otherwise hydrogen-covered silicon (110) face, band of the torsion of SiH bonded to Si (mixed with the bend of H bonded to two Si; one mode per cell) at the reacting site after the step SiH2CH3* → SiH* + CH4(g) (at two bonded surface atoms (Si-SiH2CH3 and Si-H)), simulation cell of 1.3 nm²
functional: DFT (PBEsol)
remark: the product may have lower forms
ω_harm: 476 cm-1

HfO2(-111) (monoclinic, hydroxylated, terminal OH 2.3/nm², bridging OH 2.3/nm²), band of the antisymmetric deformation of CH3 bonded to N (4 modes per cell) at the reacting site after the step O-H* + SiMe2(NMe2)2 → O-SiMe2(NMe2)* + HNMe2, simulation cell of 1.3 nm²
functional: DFT (PBEsol)
remark: such values missed their lab check in r2SCAN+rVV10; the product may have lower forms
intensity-weighted centroid of the harmonic frequencies: 1421 cm-1

4H-SiC [P63mc], vanadium (V, which isn't a vacancy) on Si's site next to interstitial H, 4H polytype, charge +2, C3v symmetry, local vibrational mode: the only one found about its light atoms, mainly a stretch of C-H
functional: RPBE at r2SCAN's lattice
remark: further local modes may be missing
harmonic vibrational wavenumber: 3099 cm-1

SiO2(101) (α-cristobalite, 4.9 single silanols/nm²), band of the antisymmetric C-H stretch of CH3 bonded to In (4 modes per cell) at the reacting site after the step O-H* + InMe3 → O-InMe2* + CH4, simulation cell of 1.6 nm²
functional: r2SCAN+rVV10
remark: such values missed their lab check in r2SCAN+rVV10; the product may have lower forms
intensity-weighted centroid of the harmonic frequencies: 3130 cm-1
0→1 transition wavenumber (Morse oscillator estimate): 3003 cm-1
harmonic wavenumber after deuteration (H → D): 2317 cm-1

NH2/NH-terminated β-Si3N4(0001) (6.0 NH2 nm⁻², 6.0 NH nm⁻²), band of the scissor of NH2 bonded to Si (one mode per cell) at the reacting site before the step N-MoCl4* + NH3 → N-MoCl3(NH2)* + HCl (earlier: MoCl5 binds at N-H and loses Cl as HCl; one surface proton had also moved), simulation cell of 1.5 nm²
functional: DFT (PBEsol)
remark: such values missed their lab check in r2SCAN+rVV10
ω_harm: 1459 cm-1

hydroxylated α-Al2O3(0001), with 15.3 bridging OH per nm², band of the O-H stretch of OH bonded to two Al (the lower in wavenumber of 2 such; one mode per cell) at the reacting site before the step O-H* + SiMe3(NMe2) → O-SiMe3* + HNMe2, 1.4 nm² cell
functional: rev-vdW-DF2
remark: such values missed their lab check in r2SCAN+rVV10
ω_harm: 3672 cm-1